* bare Ru(0001) versus hydroxylated wurtzite ZnO(0001), with 5.6 bridging OH per nm², initial uptake of RuO4 with no inhibitor, precursor partial pressure 10 Pa: transition-state theory on optB88-vdW//r2SCAN+rVV10 (no better than guessing on published processes) (remark: r2SCAN+rVV10 missed its lab check on sticking probabilities; first steps on ideal surfaces, not a film's selectivity; the limits are for a further step that takes 1 s or no time; this approach missed its lab check on selectivity; uptake on Ru(0001) may be too high; uptake on ZnO is rough) lower bound on log10 of the ratio of uptake rates, Ru(0001) to ZnO, at 150 °C 0.0, lower bound on log10 of the ratio of uptake rates, Ru(0001) to ZnO, at 250 °C 0.0, lower bound on log10 of the ratio of uptake rates, Ru(0001) to ZnO, at 350 °C 0.0, upper bound for the uptake rate on Ru(0001) relative to that on ZnO, as log10, at 150 °C 6.4, upper bound for the uptake rate on Ru(0001) relative to that on ZnO, as log10, at 250 °C 8.4, upper bound for the uptake rate on Ru(0001) relative to that on ZnO, as log10, at 350 °C 9.7